{"compound": "H_i near the a-Al₂O₃/a-SiO₂ interface", "system": "5.1 Å deep in the amorphous SiO₂ measured from interface #1, number of bonds: 1 to O for charge +1 e, 1 to Si for charge -1 e", "method": "hybrid DFT (HSE06)", "remark": "one site in one model; its depth differs with its charge; this method missed its lab check", "trap energy ET − EV for the +1/-1 transition, with respect to the a-Al₂O₃ valence band [eV]": 3.74, "trap level (+1/-1) below EC of a-Al₂O₃ [eV]": 1.70, "trap energy ET − EV for the +1/-1 transition, with respect to the a-SiO₂ valence band [eV]": 4.25, "trap level (+1/-1) below EC of a-SiO₂ [eV]": 3.22}